Crystal  Symmetry  System  Theory  Result
Sn2MgPb2Te5  P4mm  -  r2SCAN  calculated density 6.903 g/cm³; mean nearest-neighbor separation 3.112 Å; lattice parameter a 4.441 Å; c-axis lattice parameter 16.03 Å; average nearest-neighbor distance at the 6-coordinate Mg site 3.119 Å
Ni2ZrHfSi4  Pm  +3% equibiaxial strain in (001), other strain components zero  PET-OMat-S (machine-learned potential)  strain energy 24.91 meV atom⁻¹; avg. in-plane stress (+ = tension) 8.564 GPa